Calculated properties

Crystal & Case & Functional & Remark & Tensile surface stress along the 6.40 Å in-plane lattice vector (compression negative) [N/m] & Surface stress f_⊥ (perpendicular to the 6.40 Å cell edge, positive for tension) [N/m] & Surface shear stress magnitude along the 6.40 Å cell vector [N/m] \\
\hline
free-standing (110)-cut membrane of rutile-structured SnO2 (P42/mnm) comprising 4 cationic layers & 2×1 cell, with 1 × (O replaced by 2 F) on each face per 43 Å² cell & r2SCAN+rVV10 & not checked against measurements & 1.42 & 0.07 & 0.00 \\